Computed values

Crystal & Symmetry & Case & Theory & Remark & Result \\
\hline
rhombohedral barium titanate & No. 160 & oxygen monovacancy, optimal growth conditions for forming the defect & r²SCAN with HSE06 band edges & further charges may be stable & formation energy with Fermi level at valence band top (charge +2) -6.42 eV \\
Bi2GaNiO6 (0001) & No. 146 & Bi-terminated, with 3 O beneath, from the bulk band edges & hybrid DFT (HSE06) & - & electron affinity 3.40 eV \\
C16H6O8Pb2 & C2/m & H vacancy, site 8j at 0.09 0.38 0.72 & r²SCAN+rVV10 with HSE06 band edges & - & zero phonon line (electron capture at charge +1) 1.70 eV; relaxation energy (electron capture at charge +1) 1.31 eV \\
Cl2HU & No. 194 & - & r²SCAN+rVV10 & - & sizes of spin moments (with spin-orbit coupling, U) 2.16 μB \\
Ag2O3 (silver(III) oxide) & No. 43 & (0 1 0) surface plane, O-terminated, with Ag beneath, from the bulk band edges & DFT (r2SCAN) & - & electron affinity 6.11 eV \\
hexagonal palladium silicide & - & dilute solid solution of chromium & DFT (r2SCAN) & it replaces Pd; with a chemical potential of -1.02 eV for the replaced atom & heat of solution from its element -0.14 eV \\
HfO2 & Pca21 & Mg on Hf's site next to Sc on Hf's site & hybrid DFT (HSE06) & - & binding energy (positive if they attract) (Mg_Hf(-2) + Sc_Hf(-1) → Mg_Hf–Sc_Hf(-3)) -0.28 eV \\
Cl2O3SiSr2 (1 0 0) & No. 87 & terminated by a half layer of Sr4O4Cl2, with Si beneath, from the bulk band edges & DFT (r2SCAN) & - & electron affinity 0.10 eV \\
Ag2Mg10Y (0 1 1) & No. 69 & YMg4-terminated, with Mg beneath and, on the other side, Mg-terminated, with Mg and Mg2Ag2 beneath & DFT (r2SCAN) & - & mean surface energy 0.86 J/m²; mean tensile surface stress averaged over directions 0.6 N/m \\
Hf3O3N2 & Cm & N vacancy, site 2a at 0.16 0 0.51 & DD-RSH-CAM & further charges may be stable & transition level above valence band (+3/+2) 2.15 eV; transition level below conduction band (+3/+2) 3.08 eV; transition level above valence band (+2/+1) 2.65 eV; transition level below conduction band (+2/+1) 2.58 eV; transition level above valence band (+1/-1) 4.48 eV; transition level below conduction band (+1/-1) 0.74 eV \\
Sc4Se3Si (1 0 1) & No. 139 & terminated by a half layer of ScSe, with ScSe and ScSi beneath & DFT (r2SCAN) & - & surface energy 0.89 J/m2 \\
β-silicon nitride & - & P_i migration, charge state -1 & hybrid DFT (HSE06) & this method missed its lab check & migration barrier (along [0 0 1]) 0.70 eV \\
Hg2ZnTe3 & Cc & Dy on Hg's site, site 4a at 0 0.08 0, in the growth that favours it most & r²SCAN+rVV10 with HSE06 band edges & - & formation energy with Fermi level in mid gap 1.20 eV \\
Li2CN2 & I4/mmm & interstitial H, in the growth that favours it most & r²SCAN with HSE06 band edges & - & formation energy with Fermi level at valence band top (charge +1) -0.04 eV; formation energy with Fermi level at valence band top (charge 0) 3.29 eV; formation energy with Fermi level at valence band top (charge -1) 5.52 eV \\
O8SnZr3 (1 0 0) & No. 215 & terminated by 2 O, with ZrSn beneath, from the bulk band edges & hybrid DFT (HSE06) & - & electron affinity 2.83 eV \\
Cu3NbO4 (1 1 0) & No. 121 & terminated by a half layer of Cu, with O beneath & DFT (r2SCAN) & - & tensile surface stress averaged over directions -1.7 N/m \\